Computed values

According to MACE-MPA-0 (machine-learned potential), Pb2RuNbO6 (space group I4/m) has a softest optical mode frequency at q = 0 (negative if unstable) of -51.15 cm-1. At the DFT (LDA) level, TiCrN2 (space group P4/mmm) (+2.4% biaxial strain in the (110) plane) shows a density of electronic states g(E) within roughly 0.2 eV on either side of the Fermi level of 0.504 states/eV per atom, an average Fermi velocity of 4.252 10⁵ m/s, a DOS spin polarization near EF of 20.96 %, a max. atomic spin moment ms of 2.139 μ_B, a total energy per atom referenced to zero strain of 20.85 meV atom⁻¹ and an average in-plane normal stress (+ tensile, − compressive) of 15.07 GPa. According to DFT-PBE, CsCl-type ruthenium aluminide has a density of electronic states g(E) within roughly 0.2 eV on either side of the Fermi level of 0.791 states/eV per atom and an average Fermi velocity of 5.569 10⁵ m/s. At the MS2 level, GaAlN2 (space group P4/mmm) (-3% uniaxial strain along [001], other dimensions held) shows a calculated band gap of 1.46 eV.